| formula | space group | theory | result |
|---|---|---|---|
| SeF | P1 | r²SCAN+SOC | spin splitting ΔE_VB 180 meV; conduction band spin-splitting energy 9 meV; conduction-band spin-splitting coefficient α 0.22 eV Å |
| AgGaP2S6 | Pbca | r²SCAN+SOC | spin splitting ΔE_VB 0.00 meV; α (VB spin splitting) 0.00 eV Å; conduction band spin-splitting energy 0.00 meV; conduction-band spin-splitting coefficient α 0.00 eV Å |
| Bi2InTaO7 | Imma | r²SCAN+SOC | spin splitting ΔE_VB 0.00 meV; α (VB spin splitting) 0.00 eV Å; conduction band spin-splitting energy 0.00 meV; conduction-band spin-splitting coefficient α 0.00 eV Å |
| SrZr(PO4)2 | P-1 | r²SCAN+SOC | spin splitting ΔE_VB 0.00 meV; α (VB spin splitting) 0.00 eV Å; conduction band spin-splitting energy 0.00 meV; conduction-band spin-splitting coefficient α 0.00 eV Å |